{"compound": "tetragonal MgHgSnPbP4", "space_group": "I-4, tetragonal", "method": "HISS+SOC", "mean electron mass [m_e]": 0.10}
{"compound": "In2Br5Cl", "space_group": "P1", "method": "r2SCAN+D3(BJ)", "mean electron mass [m_e]": 0.42}
{"compound": "KClF6", "space_group": "R-3", "method": "MGGAC", "remark": "doubtful", "mean electron mass [m_e]": 3.30}
{"compound": "hexagonal AgCN", "space_group": "P6mm, hexagonal", "method": "DFT-r2SCAN", "mean electron mass [m_e]": 0.35}
{"compound": "monoclinic ordered Mg0.25Cd0.5Hg0.25Se0.25Te0.75", "space_group": "Cm, monoclinic", "method": "DFT-r2SCAN", "mean electron mass [m_e]": 0.09}
{"compound": "trigonal CsK2Br3", "space_group": "P-3m1, trigonal", "method": "DFT-PBEsol", "mean electron mass [m_e]": 0.37}
{"compound": "tetragonal SnC5Si2", "space_group": "I-4, tetragonal", "method": "DFT-r2SCAN", "mean electron mass [m_e]": 0.55}
{"compound": "tetragonal CuAlSnS4", "space_group": "I-4, tetragonal", "method": "TASK", "mean electron mass [m_e]": 0.51}
{"compound": "rhombohedral Ba2InBiO6", "space_group": "R-3, rhombohedral", "method": "WC", "mean electron mass [m_e]": 0.73}
{"compound": "Zn4SeTe3", "space_group": "Amm2", "method": "DFT-r2SCAN", "mean electron mass [m_e]": 0.13}
{"compound": "tetragonal K3In2Br5", "space_group": "I4/mmm, tetragonal", "method": "DFT-PBEsol", "mean electron mass [m_e]": 0.32}
{"compound": "trigonal ordered AgIn0.5Ga0.5O2", "space_group": "P-3m1, trigonal", "method": "DFT-PBEsol", "mean electron mass [m_e]": 0.31}
{"compound": "GdGa3O6", "space_group": "R3", "method": "DFT-PBEsol", "mean electron mass [m_e]": 0.27}
{"compound": "monoclinic ordered In0.5Ga0.5S0.25Te0.5Se0.25", "space_group": "Pm, monoclinic", "method": "r2SCAN+D3(BJ)", "remark": "doubtful", "mean electron mass [m_e]": 0.20}
{"compound": "half-Heusler HfPtGe", "method": "LDA (VWN)", "mean electron mass [m_e]": 0.26}
{"compound": "triclinic ordered CaSi1.5Ge0.5O5", "space_group": "P-1, triclinic", "method": "DFT-PBEsol", "mean electron mass [m_e]": 0.48}
{"compound": "monoclinic KGeH3", "space_group": "P21/m, monoclinic", "method": "DFT (LDA)", "mean electron mass [m_e]": 0.67}
{"compound": "monoclinic ordered NaLaSe0.5S1.5", "space_group": "Cm, monoclinic", "method": "DFT-PBEsol", "remark": "doubtful", "mean electron mass [m_e]": 0.63}
{"compound": "Sn2TeSe2S4", "space_group": "C2", "method": "r2SCAN+D3(BJ)", "mean electron mass [m_e]": 0.52}
{"compound": "tetragonal SrCaSb", "space_group": "I4/mmm, tetragonal", "method": "DFT-r2SCAN", "remark": "doubtful", "mean electron mass [m_e]": 0.68}
{"compound": "rhombohedral Pb2CdSnTe4", "space_group": "R3m, rhombohedral", "method": "BLYP", "remark": "doubtful: it relaxed to a cell whose proportions differ from the given one's by over 8%", "mean electron mass [m_e]": 0.22}
{"compound": "rhombohedral InAlO3", "space_group": "R3c, rhombohedral", "method": "DFT-PBEsol", "mean electron mass [m_e]": 0.28}
{"compound": "monoclinic ordered Hg0.5Zn0.5Se0.25S0.75", "space_group": "C2, monoclinic", "method": "DFT-r2SCAN", "mean electron mass [m_e]": 0.09}
{"compound": "tetragonal Cs2SnI3Br", "space_group": "I4mm, tetragonal", "method": "DFT-r2SCAN", "mean electron mass [m_e]": 0.17}